Calculated properties

Σ3(112) grain boundary of molybdenum with solute O in interstice 3 by PET-MAD (a learned potential) => segregation energy per defect -1.67 eV, boundary energy -1.61 J/m², excess volume 0.564 Å
Cu Σ11(113) GB with B and H co-segregated to interstitial sites 1 and 2 respectively by PET-MAD (a learned potential, grain ang: 18, relaxed ang: 13) => segregation energy per defect -0.376 eV, boundary energy -0.794 J/m², excess volume 0.683 Å
Σ19(116) Mo GB (variant 2) with C_i at site 1 by PET-MAD (a learned potential) => segregation energy per defect -1.38 eV, boundary energy 1.35 J/m², excess volume 0.277 Å
Σ11(113) GB in molybdenum with its compressed site left vacant by PET-MAD (a learned potential) => segregation energy per defect -2.64 eV, boundary energy 1.78 J/m², excess volume 0.202 Å
Σ = 11 (113) CSL boundary in copper modeled in a 2-fold cell with one O atom in void 1 and another in void 2 by PET-MAD (a learned potential, grain ang: 18, relaxed ang: 12) => segregation energy per defect -0.654 eV, boundary energy -0.641 J/m², excess volume 0.881 Å
Σ19(331) Cu GB with S_i (site 1, supercell ×3) by r2SCAN (relaxing) => segregation energy per defect -0.868 eV, boundary energy 0.572 J/m², excess volume 0.634 Å, specific resistance 0.5326 fΩ m²
Σ5(210) cobalt grain boundary with hydrogen segregated to interstitial site 3 and phosphorus to the compressed substitutional site by PET-OMATPES (a learned potential) => segregation energy per defect -1.01 eV, boundary energy -0.839 J/m², excess volume 0.809 Å
C-doped Ru (21-30) GB (substitutional, loose site) by PET-MAD (a learned potential) => segregation energy per defect 1.42 eV, boundary energy 2.25 J/m², excess volume 0.727 Å